Computed values

Q: What does hybrid DFT (HSE06) give for BaSrMgTeO6 [P4/nmm]?
A: The calculated direct band gap is 4.35 eV, the theoretical density is 6.09 g/cm³ and the formation energy ΔEcp relative to the most competing phases is 4 meV/atom.

Task: estimate the r2SCAN+rVV10 result for Na2Al2Te3S [C2].
Answer: formation energy from the elements -0.95 eV per atom

Task: estimate the r2SCAN+rVV10 result for weberite-type Sm3TaO7 [C222_1, orthorhombic].
Answer: average volume per atom 14.0 Å³ per atom

Q: What does r2SCAN, from the Fermi surface give for Sr3Sn4 [Cmcm, orthorhombic]?
A: The ⟨ħω_p⟩ is 2.24 eV.

Task: estimate the hybrid DFT (HSE06) result for Zn4TeSe3 [I-42m].
Answer: calculated VBM–CBM gap 2.17 eV

Q: What does r2SCAN+rVV10 give for Ca3ZnO4 [P4/mmm]?
A: The total magnetic moment per atom is 0.00 μB/atom.

Q: What does DFT (r2SCAN) give for a (210)-oriented surface of Hf2CuSi2 [P4/mbm, tetragonal]?
A: The surface energy σ is 1.90 J/m².

Task: estimate the DFT (r2SCAN) result for Fe2PdAl2B2 [Cmmm].
Answer: shear modulus G 110 GPa and Young's modulus of elasticity 279 GPa